Relaxed structures from a DFT study of Mg on Ga's site next to a vacancy of As in GaAs (F-43m)

They can include metastable forms and reference structures, such as a clean host or a free molecule. Learned potentials proposed many of the starting structures, and made any amorphous part.

A periodic cell (As127Ga127Mg, charge -1, net moment 1 μB), relaxed in DD-r2SCAN (8.6% exact exchange):
255
Lattice="-11.3151 11.3151 11.3151 11.3151 -11.3151 11.3151 11.3151 11.3151 -11.3151" pbc="T T T"
Ga 11.346 8.523 -8.494
As 9.879 10.027 -7.213
As 12.724 7.077 -7.066
Ga 5.666 5.671 -5.667
Ga 11.317 5.664 -5.66
Ga 8.497 8.569 -5.743
As 9.896 7.12 -4.294
As 7.081 9.917 -4.264
As 12.727 4.244 -4.242
As 18.394 4.226 -4.225
As 4.247 7.078 -4.249
As 15.562 7.066 -4.237
Ga 8.492 5.689 -2.862
Ga 5.665 2.835 -2.837
Ga 11.311 2.83 -2.831
Ga 16.979 2.82 -2.81
Ga 2.836 5.656 -2.831
Ga 14.145 5.654 -2.824
Ga 5.666 8.496 -2.845
Ga 11.317 8.495 -2.846
Ga 2.838 11.315 -2.84
Ga 8.493 11.328 -2.842
Ga 5.658 14.15 -2.838
Ga 2.815 16.997 -2.812
As 12.721 1.414 -1.415
As 15.555 4.234 -1.407
As 4.273 4.262 -1.423
As 9.897 4.261 -1.432
As 1.407 7.049 -1.408
As 7.085 7.089 -1.426
As 12.727 7.076 -1.421
As 4.244 9.897 -1.42
As 9.905 9.909 -1.424
As 1.421 12.73 -1.419
As 7.07 12.731 -1.42
As 4.241 15.566 -1.419
As 1.405 18.419 -1.398
As 1.373 1.43 -1.344
Ga 5.651 0.008 0.008
Ga 2.843 2.843 -0.039
Ga 8.486 2.836 -0.01
Ga 14.137 2.823 0.007
Ga 0.001 5.609 0.011
Ga 16.997 5.619 0.006
Ga 5.676 5.67 -0.009
Ga 11.312 5.663 -0.005
Ga 2.827 8.474 -0.004
Ga 8.494 8.498 -0.005
Ga 14.153 8.475 0.001
Ga 0.005 11.313 -0.001
Ga 5.656 11.315 -0.003
Ga 8.483 14.143 -0.001
Ga 2.829 14.151 -0.001
Ga -0.005 16.996 0.009
Ga 19.833 2.543 0.229
Mg -0.307 0.377 0.377
As 12.721 -1.416 1.414
As 1.373 -1.344 1.43
As 4.235 1.416 1.416
As 9.897 1.415 1.415
As 15.555 1.412 1.412
As 1.443 4.232 1.414
As 7.077 4.245 1.412
As 12.722 4.247 1.415
As 18.416 4.186 1.43
As -1.411 7.051 1.416
As 4.255 7.074 1.41
As 9.902 7.078 1.414
As 15.571 7.051 1.416
As 1.415 9.894 1.411
As 7.077 9.907 1.413
As -1.411 12.729 1.416
As 4.243 12.731 1.413
As 1.416 15.567 1.413
Ga 19.833 0.229 2.542
Ga -0.02 2.674 2.675
Ga 5.665 -2.838 2.836
Ga 11.311 -2.832 2.831
Ga 16.979 -2.81 2.82
Ga 2.843 -0.039 2.843
Ga 8.486 -0.01 2.836
Ga 14.137 0.007 2.824
Ga 5.656 2.818 2.819
Ga 11.309 2.834 2.834
Ga 16.949 2.844 2.845
Ga -2.814 5.624 2.838
Ga 2.838 5.652 2.827
Ga 8.488 5.659 2.828
Ga 14.131 5.666 2.836
Ga -0.003 8.475 2.823
Ga 5.663 8.489 2.827
Ga 11.312 8.494 2.835
Ga 2.826 11.313 2.824
Ga 8.489 11.318 2.834
Ga 5.658 14.145 2.832
Ga 0.005 14.15 2.826
Ga 2.829 16.986 2.831
As 12.727 -4.242 4.245
As 18.394 -4.226 4.227
As 15.555 -1.408 4.234
As 1.443 1.414 4.232
As 7.077 1.412 4.245
As 12.722 1.415 4.248
As 18.417 1.43 4.186
As -1.37 4.172 4.172
As 4.255 4.241 4.241
As -4.238 7.055 4.239
As 1.416 7.064 4.235
As 7.076 7.073 4.242
As -1.419 9.894 4.238
As 4.238 9.899 4.238
As -4.248 12.728 4.247
As 1.415 12.73 4.242
As 7.072 12.732 4.248
As -1.413 15.567 4.236
As 4.244 15.561 4.247
As 4.273 -1.423 4.262
As 9.897 -1.432 4.261
As 9.902 4.254 4.254
As 15.537 4.253 4.254
As 12.724 7.084 4.255
As 9.901 9.908 4.252
Ga 0.001 0.011 5.61
Ga 16.997 0.006 5.619
Ga -2.814 2.837 5.624
Ga 0.001 5.618 5.618
Ga -0.006 11.313 5.649
Ga -2.825 14.149 5.647
Ga 5.666 -5.667 5.671
Ga 11.317 -5.66 5.665
Ga 8.492 -2.862 5.69
Ga 2.836 -2.832 5.656
Ga 14.145 -2.825 5.655
Ga 5.676 -0.009 5.67
Ga 11.312 -0.005 5.663
Ga 2.838 2.826 5.653
Ga 8.488 2.828 5.659
Ga 14.131 2.835 5.667
Ga 5.662 5.654 5.655
Ga 11.307 5.678 5.678
Ga 16.965 5.662 5.663
Ga -2.833 8.477 5.655
Ga 2.824 8.48 5.652
Ga 8.486 8.486 5.664
Ga -5.669 11.319 5.67
Ga 5.651 11.312 5.654
Ga 2.831 14.145 5.661
Ga 8.499 14.126 5.677
As 1.407 -1.408 7.049
As -1.412 7.048 7.048
As 12.724 -7.066 7.077
As 9.896 -4.294 7.121
As 7.085 -1.426 7.089
As 12.727 -1.421 7.076
As -1.411 1.416 7.051
As 4.255 1.41 7.074
As 9.902 1.414 7.079
As 15.571 1.416 7.051
As -4.238 4.238 7.055
As 1.416 4.235 7.064
As 7.076 4.242 7.073
As 12.724 4.255 7.085
As -7.077 7.079 7.079
As 4.237 7.064 7.065
As 9.906 7.101 7.101
As -4.247 9.896 7.072
As 1.404 9.895 7.062
As 7.056 9.896 7.06
As -7.085 12.727 7.093
As -1.417 12.73 7.067
As 4.243 12.726 7.078
As 9.9 12.725 7.104
As -4.235 15.567 7.059
Ga 11.346 -8.494 8.523
Ga 5.666 -2.845 8.496
Ga 11.317 -2.846 8.495
Ga 2.827 -0.005 8.474
Ga 8.494 -0.005 8.498
Ga -0.003 2.823 8.475
Ga 5.663 2.826 8.49
Ga 11.312 2.835 8.494
Ga -2.833 5.655 8.478
Ga 2.824 5.651 8.481
Ga 8.486 5.664 8.486
Ga -5.673 8.499 8.499
Ga -0.007 8.471 8.472
Ga 5.65 8.478 8.478
Ga -2.832 11.314 8.483
Ga 2.813 11.311 8.478
Ga 8.484 11.265 8.501
Ga -8.532 11.354 8.547
Ga 8.497 -5.743 8.569
Ga 11.277 8.555 8.555
As 7.081 -4.264 9.917
As 4.244 -1.421 9.898
As 9.905 -1.424 9.909
As 1.415 1.411 9.895
As 7.077 1.412 9.907
As -1.419 4.238 9.894
As 4.238 4.237 9.899
As 9.901 4.252 9.908
As -4.247 7.072 9.897
As 1.404 7.062 9.896
As 7.056 7.06 9.896
As -7.086 9.913 9.914
As -1.416 9.892 9.893
As 4.213 9.883 9.883
As -4.242 12.73 9.898
As 7.066 12.692 9.909
As 9.879 -7.213 10.027
As 9.902 9.984 9.984
Ga 8.493 -2.842 11.328
Ga 0.005 -0.001 11.313
Ga 5.656 -0.004 11.316
Ga 2.826 2.824 11.313
Ga 8.489 2.834 11.319
Ga -0.006 5.649 11.313
Ga -5.669 5.67 11.319
Ga 5.651 5.653 11.313
Ga -2.832 8.483 11.314
Ga 2.813 8.478 11.312
Ga 8.484 8.501 11.265
Ga -0.007 11.312 11.312
Ga 5.627 11.289 11.289
Ga -8.532 8.547 11.354
As 1.421 -1.419 12.73
As 7.07 -1.421 12.731
As -1.411 1.415 12.73
As 4.243 1.413 12.732
As -4.248 4.246 12.728
As 1.415 4.242 12.73
As 7.072 4.248 12.732
As -7.085 7.093 12.728
As -1.417 7.066 12.73
As 4.243 7.078 12.726
As 9.9 7.104 12.726
As -4.242 9.898 12.73
As 7.066 9.909 12.692
Ga 5.658 -2.838 14.15
Ga 8.483 -0.001 14.144
Ga 5.658 2.832 14.145
Ga -2.825 5.647 14.15
Ga 2.831 5.66 14.145
Ga 8.499 5.677 14.127
Ga 2.83 -0.001 14.151
Ga 0.005 2.826 14.151
As 4.241 -1.419 15.566
As 1.416 1.413 15.567
As -1.413 4.235 15.567
As 4.244 4.247 15.562
As -4.235 7.059 15.568
Ga 2.815 -2.812 16.997
Ga -0.005 0.009 16.996
Ga 2.829 2.831 16.986
As 1.405 -1.398 18.419

A periodic cell (As127Ga127Mg, charge -2), relaxed in DD-r2SCAN (8.6% exact exchange):
255
Lattice="-11.3151 11.3151 11.3151 11.3151 -11.3151 11.3151 11.3151 11.3151 -11.3151" pbc="T T T"
Ga 11.299 8.521 -8.483
As 7.085 7.089 -7.076
As 12.713 7.088 -7.072
As 9.903 9.948 -7.072
As 7.295 12.944 -7.015
Ga 5.675 5.669 -5.667
Ga 11.304 5.665 -5.662
Ga 8.506 8.518 -5.669
Ga 5.795 11.452 -5.685
As 4.263 7.089 -4.259
As 15.549 7.076 -4.254
As 7.093 9.932 -4.25
As 4.276 12.753 -4.254
As 7.074 4.243 -4.245
As 9.896 7.082 -4.242
Ga 5.651 2.832 -2.828
Ga 8.483 5.664 -2.828
Ga 14.131 5.654 -2.845
Ga 5.67 8.51 -2.843
Ga 11.318 8.489 -2.821
Ga 2.853 11.331 -2.843
Ga 8.501 11.331 -2.819
Ga 5.696 14.157 -2.842
Ga 2.846 16.98 -2.832
As 4.23 4.245 -1.421
As 9.898 4.242 -1.415
As 15.545 4.239 -1.446
As 7.064 7.079 -1.414
As 12.732 7.069 -1.412
As 4.248 9.909 -1.418
As 9.904 9.901 -1.399
As 1.422 12.724 -1.415
As 7.079 12.736 -1.401
As 4.259 15.561 -1.416
As 1.421 18.396 -1.416
Ga 5.626 0.022 0.016
Ga 8.475 2.828 -0.003
Ga 14.166 2.823 0
Ga 19.759 2.798 -0.025
Ga 2.774 2.876 0.02
Ga 16.976 5.64 -0.028
Ga 0.03 5.699 -0.025
Ga 5.633 5.663 0
Ga 11.32 5.652 0.001
Ga 2.826 8.485 -0.01
Ga 8.483 8.484 0.005
Ga 0.005 11.292 0
Ga 5.658 11.32 0.002
Ga 11.321 11.297 0.032
Ga 2.834 14.144 -0.004
Ga 5.638 16.982 0.027
As 1.389 -1.372 1.418
As 7.054 -1.391 1.428
As 12.741 -1.403 1.422
As 18.388 -1.391 1.426
As 4.2 1.439 1.418
As 9.899 1.416 1.41
As 15.599 1.433 1.428
As 7.056 4.243 1.409
As 12.742 4.241 1.411
As 1.356 4.265 1.411
As 4.219 7.071 1.426
As 9.901 7.065 1.417
As 1.395 9.859 1.428
As 7.064 9.897 1.422
As 12.74 9.881 1.433
As -1.413 12.716 1.411
As 4.231 12.717 1.422
As 9.899 12.726 1.43
As 1.412 15.56 1.41
As 7.063 15.559 1.429
As 4.219 18.405 1.428
Ga 5.622 -2.794 2.841
Ga 11.323 -2.817 2.834
Ga 16.98 -2.807 2.825
Ga 8.476 0.018 2.837
Ga 14.176 0.019 2.824
Ga 19.808 0.076 2.81
Ga 5.622 2.844 2.832
Ga 11.322 2.832 2.822
Ga 17.071 2.859 2.82
Ga 14.171 5.647 2.83
Ga 2.753 5.65 2.81
Ga 8.475 5.653 2.823
Ga -0.031 8.388 2.82
Ga 5.635 8.478 2.825
Ga 11.321 8.469 2.84
Ga -2.819 11.287 2.83
Ga 2.809 11.283 2.824
Ga 8.479 11.307 2.835
Ga -0.004 14.137 2.822
Ga 5.645 14.135 2.834
Ga -2.824 16.983 2.823
Ga 2.811 16.982 2.837
Ga 2.727 0.101 2.869
Ga -2.466 5.294 2.859
Mg -0.446 3.274 3.023
As -4.091 6.919 4.149
As 7.053 -4.225 4.241
As 12.756 -4.215 4.248
As 4.192 -1.364 4.234
As 9.901 -1.401 4.242
As 7.055 1.43 4.243
As 12.748 1.431 4.236
As 1.28 1.548 4.225
As 4.195 4.24 4.243
As 9.901 4.246 4.237
As 15.601 4.246 4.237
As 7.054 7.059 4.239
As 12.744 7.059 4.247
As -1.418 9.858 4.237
As 9.899 9.889 4.245
As -4.231 12.714 4.247
As 1.397 12.711 4.236
As 7.043 12.702 4.248
As -1.417 15.558 4.237
As 4.229 15.557 4.242
As 15.635 -1.337 4.252
As 1.199 6.848 4.3
As 4.165 9.823 4.252
Ga 14.195 -2.776 5.644
Ga 11.325 0.022 5.643
Ga 14.173 2.851 5.646
Ga 5.625 5.637 5.646
Ga -5.589 5.679 5.626
Ga 2.691 8.348 5.63
Ga -2.851 8.417 5.626
Ga 8.475 8.469 5.649
Ga -0.023 11.285 5.646
Ga 5.605 11.263 5.644
Ga 2.806 14.133 5.643
Ga 11.328 -5.644 5.654
Ga 2.822 -2.814 5.657
Ga 8.485 -2.822 5.654
Ga 0.042 0.039 5.663
Ga 5.642 0.006 5.657
Ga 2.79 2.786 5.663
Ga 8.478 2.84 5.653
Ga -2.385 3.216 5.74
Ga -0.388 5.213 5.74
Ga 11.32 5.654 5.659
Ga -5.651 11.294 5.659
Ga 11.317 11.308 5.657
Ga -2.825 14.138 5.659
Ga 8.473 14.13 5.654
Ga 5.65 16.973 5.654
As 12.747 -1.387 7.05
As 4.215 12.711 7.05
As 9.902 -4.237 7.06
As 1.414 -1.415 7.085
As 7.068 -1.406 7.061
As -1.372 1.415 7.116
As 4.243 1.414 7.085
As 9.903 1.43 7.059
As 1.413 4.2 7.116
As 7.061 4.247 7.073
As 12.742 4.244 7.074
As -4.195 4.273 7.076
As -1.445 7.023 7.076
As -7.042 7.062 7.061
As 4.211 7.051 7.065
As 9.9 7.069 7.07
As -4.234 9.871 7.061
As 1.391 9.867 7.061
As 7.054 9.88 7.056
As -7.067 12.721 7.068
As -1.416 12.717 7.074
As 9.899 12.725 7.063
As 1.398 15.555 7.059
As 7.065 15.556 7.06
Ga 11.302 -8.474 8.488
Ga 8.495 -5.667 8.484
Ga 14.155 -5.643 8.466
Ga 5.661 -2.833 8.476
Ga 11.328 -2.807 8.455
Ga 2.838 -0.01 8.499
Ga 8.489 0.012 8.47
Ga 0.045 2.783 8.549
Ga 5.655 2.825 8.494
Ga 11.322 2.83 8.487
Ga 2.812 5.643 8.496
Ga -2.865 5.693 8.542
Ga 8.479 5.66 8.487
Ga -0.014 8.447 8.473
Ga -5.664 8.493 8.495
Ga 5.633 8.474 8.472
Ga 11.311 8.492 8.487
Ga -2.837 11.297 8.483
Ga 2.812 11.29 8.472
Ga 8.472 11.303 8.466
Ga -0.002 14.136 8.487
Ga 5.635 14.131 8.455
As 12.716 -9.888 9.9
As 9.897 -7.069 9.902
As 7.07 -4.242 9.878
As 12.742 -4.217 9.852
As 4.253 -1.425 9.907
As 9.904 -1.402 9.869
As 7.075 1.411 9.903
As -1.413 4.241 9.911
As 4.243 4.239 9.916
As 9.901 4.245 9.9
As 1.407 7.064 9.914
As 7.064 7.079 9.901
As -7.083 9.911 9.905
As -1.418 9.884 9.899
As 4.234 9.895 9.897
As 9.898 9.913 9.894
As -4.253 12.723 9.899
As 1.419 12.721 9.9
As 7.045 12.717 9.852
As 1.444 1.384 9.962
As -4.268 7.097 9.951
Ga 11.267 -11.261 11.335
Ga 2.843 -2.841 11.326
Ga 8.503 -2.833 11.287
Ga 5.669 -0.015 11.326
Ga -2.823 2.838 11.328
Ga 2.847 2.823 11.347
Ga 8.491 2.823 11.316
Ga -0.01 5.651 11.328
Ga 5.659 5.66 11.32
Ga 11.315 5.668 11.312
Ga -8.509 8.518 11.331
Ga -2.839 8.505 11.342
Ga 2.824 8.485 11.317
Ga 8.48 8.51 11.315
Ga 0 11.309 11.311
Ga 5.658 11.317 11.305
As 9.878 -9.842 12.726
As 7.088 -7.039 12.678
As 4.263 -4.257 12.722
As 9.867 -4.26 12.678
As 7.086 -1.435 12.722
As 4.262 1.403 12.748
As 1.418 4.245 12.745
As 7.078 4.243 12.732
As -1.416 7.08 12.744
As 4.247 7.08 12.737
As 9.901 7.087 12.725
Ga 5.748 -2.92 14.155
Ga 2.86 -0.032 14.157
Ga 0.006 2.822 14.154
Ga 5.674 2.823 14.155
Ga -2.838 5.666 14.153
Ga 2.836 5.664 14.15
As 4.292 -1.464 15.546
As 1.43 1.398 15.558
As -1.416 4.244 15.562
As 4.254 4.245 15.56
Ga 2.849 -2.836 16.974
Ga 2.836 2.826 16.972
As 1.423 -1.42 18.383
As 1.419 4.244 18.378
Ga 2.815 0.013 19.808

A periodic cell (As127Ga127Mg), relaxed in HSEsol:
255
Lattice="-11.2598 11.2598 11.2598 11.2598 -11.2598 11.2598 11.2598 11.2598 -11.2598" pbc="T T T"
Ga 11.284 8.493 -8.494
Ga 8.477 11.287 -8.479
As 12.662 7.057 -7.057
As 9.859 9.861 -7.057
As 7.04 7.043 -7.042
As 7.046 12.665 -7.048
Ga 5.631 5.641 -5.633
Ga 11.262 5.644 -5.642
Ga 8.454 8.456 -5.645
Ga 5.636 11.264 -5.638
Ga 8.44 14.075 -5.631
Ga 5.629 16.885 -5.631
As 7.032 4.227 -4.222
As 12.664 4.229 -4.228
As 4.225 7.049 -4.227
As 9.849 7.042 -4.228
As 7.041 9.854 -4.229
As 12.664 9.853 -4.228
As 4.224 12.666 -4.226
As 7.034 15.481 -4.219
As 4.216 18.288 -4.218
Ga 5.637 2.831 -2.793
Ga 11.262 2.82 -2.814
Ga 16.899 2.802 -2.8
Ga 2.823 5.643 -2.826
Ga 8.443 5.635 -2.817
Ga 14.075 5.629 -2.816
Ga 11.258 8.446 -2.819
Ga 5.633 8.452 -2.817
Ga 2.814 11.263 -2.816
Ga 8.446 11.261 -2.82
Ga 5.627 14.073 -2.813
Ga 2.804 16.884 -2.806
As 7.038 1.407 -1.407
As 12.667 1.405 -1.408
As 18.318 1.407 -1.403
As 4.158 4.181 -1.412
As 9.851 4.227 -1.408
As 15.482 4.221 -1.409
As 1.403 7.033 -1.405
As 7.012 7.019 -1.407
As 12.665 7.038 -1.41
As 9.842 9.845 -1.408
As 4.222 9.856 -1.407
As 1.405 12.67 -1.407
As 7.037 12.666 -1.408
As 4.221 15.478 -1.404
As 1.404 18.296 -1.405
Mg 0.267 0.343 -0.269
Ga 2.589 2.729 -0.184
Ga 5.618 0.029 0.012
Ga 11.262 -0.002 0.005
Ga 16.902 0.004 -0.005
Ga 8.446 2.817 -0.001
Ga 14.078 2.814 0
Ga 19.696 2.821 0.05
Ga -0.018 5.639 0.016
Ga 5.592 5.602 0.001
Ga 11.259 5.634 0.001
Ga 16.879 5.638 0
Ga 2.808 8.447 -0.007
Ga 8.43 8.435 -0.001
Ga 14.068 8.449 -0.003
Ga -0.002 11.262 0
Ga 5.629 11.262 0.003
Ga 11.252 11.258 -0.004
Ga 2.816 14.074 0.01
Ga 8.446 14.071 0
Ga -0.004 16.891 0.002
Ga 5.633 16.876 0.007
Ga 2.785 19.683 0.054
As 1.408 -1.351 1.349
As 4.109 1.417 1.322
As 7.021 -1.402 1.407
As 12.666 -1.415 1.416
As 18.315 -1.399 1.399
As -1.385 1.43 1.383
As 9.849 1.404 1.407
As 15.485 1.407 1.405
As 1.375 4.192 1.383
As 7.021 4.214 1.398
As 12.665 4.223 1.407
As -1.419 7.05 1.417
As 4.21 7.034 1.401
As 9.845 7.037 1.41
As 15.472 7.045 1.406
As 1.405 9.855 1.406
As 7.035 9.852 1.411
As 12.66 9.854 1.406
As -1.41 12.671 1.408
As 4.234 12.67 1.421
As 9.851 12.664 1.409
As 1.406 15.483 1.411
As -1.401 18.315 1.399
As 4.235 18.281 1.413
Ga 5.625 -2.817 2.823
Ga 11.258 -2.825 2.828
Ga 16.903 -2.804 2.804
Ga 2.807 -0.037 2.802
Ga 8.435 0.001 2.814
Ga 14.077 0.001 2.812
Ga -0.051 2.821 2.822
Ga 5.565 2.811 2.758
Ga 11.258 2.811 2.812
Ga 16.889 2.815 2.818
Ga -2.823 5.633 2.821
Ga 2.809 5.605 2.787
Ga 8.432 5.625 2.81
Ga 14.075 5.629 2.814
Ga -0.001 8.448 2.816
Ga 5.624 8.441 2.811
Ga 11.252 8.451 2.819
Ga -2.815 11.259 2.813
Ga 2.813 11.261 2.814
Ga 8.444 11.26 2.823
Ga -0.002 14.077 2.818
Ga 5.65 14.072 2.84
Ga -2.807 16.905 2.805
Ga 2.815 16.889 2.823
As 7.04 -4.225 4.227
As 12.665 -4.241 4.246
As 4.23 -1.404 4.23
As 9.847 -1.408 4.223
As 15.487 -1.406 4.217
As 1.401 1.407 4.199
As 6.997 1.411 4.187
As 12.666 1.406 4.221
As -1.416 4.243 4.243
As 4.207 4.214 4.212
As 9.843 4.215 4.211
As 15.477 4.221 4.224
As -4.229 7.043 4.227
As 1.405 7.023 4.207
As 7.031 7.034 4.218
As 12.657 7.035 4.222
As -1.408 9.856 4.225
As 4.218 9.852 4.217
As 9.85 9.858 4.237
As -4.222 12.675 4.22
As 1.407 12.669 4.224
As -1.41 15.49 4.22
As 4.226 15.479 4.23
As 7.071 12.67 4.261
Ga 5.637 -5.636 5.637
Ga 2.814 -2.816 5.624
Ga 8.446 -2.819 5.634
Ga 14.075 -2.808 5.625
Ga 0.003 0.004 5.615
Ga 5.631 -0.001 5.632
Ga 11.255 0.002 5.628
Ga 2.798 2.802 5.618
Ga 8.418 2.813 5.608
Ga 14.071 2.813 5.631
Ga -0.002 5.638 5.638
Ga 5.621 5.624 5.621
Ga 11.251 5.617 5.625
Ga -2.813 8.443 5.629
Ga 2.814 8.435 5.62
Ga 8.435 8.442 5.633
Ga 14.084 8.432 5.622
Ga -5.615 11.245 5.613
Ga 0.002 11.262 5.632
Ga 5.625 11.259 5.627
Ga -2.813 14.081 5.632
Ga 2.816 14.074 5.636
Ga 11.257 -5.658 5.666
As 4.224 -4.224 7.037
As 9.857 -4.226 7.047
As 7.041 -1.408 7.04
As 12.665 -1.404 7.036
As -1.407 1.407 7.033
As 4.217 1.407 7.034
As 9.837 1.411 7.024
As 1.407 4.221 7.035
As 7.027 4.22 7.031
As 12.662 4.219 7.037
As -1.408 7.045 7.045
As 4.221 7.035 7.034
As 9.845 7.021 7.023
As 1.408 9.848 7.033
As 12.621 9.827 7.034
As -4.22 9.853 7.041
As 7.028 9.856 7.028
As -7.022 12.7 7.02
As -1.407 12.671 7.038
As 4.224 12.667 7.041
As 12.67 -7.079 7.1
As 7.046 -7.046 7.051
Ga -8.269 11.082 8.268
Ga 8.471 -5.655 8.449
Ga 5.638 -2.824 8.444
Ga 11.265 -2.813 8.45
Ga 2.814 -0.005 8.44
Ga 8.444 0.002 8.445
Ga -0.002 2.814 8.44
Ga 5.622 2.814 8.442
Ga 11.248 2.815 8.442
Ga -2.816 5.629 8.443
Ga 2.814 5.629 8.442
Ga 8.434 5.629 8.443
Ga -5.624 8.432 8.434
Ga 0.001 8.449 8.449
Ga 5.633 8.444 8.444
Ga -2.81 11.263 8.447
Ga 2.818 11.255 8.444
Ga 11.204 8.424 8.473
Ga 8.456 11.223 8.451
Ga 11.442 -8.53 8.669
As 4.225 -1.412 9.85
As 9.874 -7.068 9.883
As 7.051 -4.237 9.853
As 9.852 -1.405 9.853
As 1.406 1.405 9.85
As 7.034 1.409 9.85
As -1.409 4.223 9.853
As 4.226 4.229 9.853
As 9.847 4.223 9.852
As -4.224 7.035 9.861
As 1.408 7.038 9.853
As 7.055 7.057 9.856
As -7.036 9.827 9.897
As -1.408 9.854 9.857
As 4.226 9.853 9.853
As 9.909 9.909 9.85
Ga 8.492 8.493 11.233
Ga 8.441 -2.812 11.259
Ga 5.626 0.002 11.256
Ga 2.812 2.82 11.255
Ga 8.44 2.817 11.259
Ga -0.003 5.634 11.259
Ga 5.64 5.644 11.255
Ga 2.817 8.446 11.26
Ga -2.821 8.451 11.265
As 7.014 -7.016 12.674
As 7.032 -1.404 12.666
As 4.219 1.412 12.665
As -4.213 4.215 12.675
As 1.406 4.227 12.667
As 7.038 4.23 12.668
As -1.412 7.037 12.673
As 4.226 7.042 12.669
Ga 5.629 -2.816 14.071
Ga 2.811 0.003 14.068
Ga -0.001 2.817 14.071
Ga 5.626 2.822 14.071
Ga -2.812 5.625 14.085
Ga 2.815 5.635 14.075
As 4.217 -1.406 15.478
As 1.405 1.407 15.479
As -1.4 4.214 15.496
As 4.22 4.227 15.486
Ga -0.014 0.029 16.9
Ga 2.792 2.831 16.881
Ga -2.76 2.811 16.953
As -1.324 1.417 18.408
